| crystal | space group | theory | remark | mean Fermi velocity [10⁵ m/s] |
|---|---|---|---|---|
| hcp magnesium metal | - | PBE+D3(BJ) | doubtful | 9.286 |
| AgNi | R-3m, No. 166 | LDA | - | 3.020 |
| hcp Co | P63/mmc | PBEsol | doubtful | 3.471 |
| Al3Cu | P4/mmm, No. 123 | PBEsol | - | 11.14 |
| hcp hafnium metal | - | LDA | doubtful | 3.421 |
| AuGaTe2 | P3m1, No. 156 | LDA | doubtful | 3.707 |
| Mo2Nb | P-3m1, No. 164 | r²SCAN | doubtful | 7.646 |
| PbSiGe2 | P3m1 | PBE | doubtful | 4.636 |
| AgMo | P2_1/m, No. 11 | PBEsol | doubtful | 4.729 |
| Cu2NiPt | C2/m, No. 12 | PBEsol | doubtful | 4.213 |
| AsGaInN | P3m1, No. 156 | PBE | doubtful | 3.356 |
| NiAg3 | Pm-3m | WC | - | 4.938 |